- Mn10Ga3Ge3 (P-62m): PBEsol shear modulus 60 GPa, Young's modulus 156 GPa
- tetragonal Mn2ZnAl (P4/mmm): r2SCAN shear modulus 61 GPa, Young's modulus 151 GPa
- monoclinic Zr4IrSi4 (C2/m): r2SCAN shear modulus 108 GPa, Young's modulus 267 GPa
- hexagonal Mg2RhAs (P6_3/mmc): r2SCAN shear modulus 44.6 GPa, Young's modulus 116 GPa